First-principles data

compound	symmetry	case	method	remark	anisotropic hf constant b(¹⁸¹Ta) (defined by A∥ = a + 2b) [MHz]
ordered Hf₀.₅Zr₀.₅O₂	Pc, no. 7	complex of Ta on the Hf site and Y on the Zr site, polar orthorhombic phase, Hf and Zr in alternate (001) planes, charge -1, spin 1/2, about C1 symmetry, nucleus: Ta with 7 O at 1.95 to 2.29 Å, part of the defect and with the most spin	PBEsol on HSE06 geometries	transition-metal guests' couplings missed their lab check; the orbital term is left out, and may be large; the isotropic part lacks core polarization	-61.2
GaN	-	Ta on the Ga site, charge +1, spin 1/2, about Cs symmetry, nucleus: Ta with 4 N at 1.98 to 2.05 Å, part of the defect and with the most spin	PBEsol on HSE06 geometries	transition-metal guests' couplings missed their lab check; the orbital term is left out, and may be large; the isotropic part lacks core polarization	42.7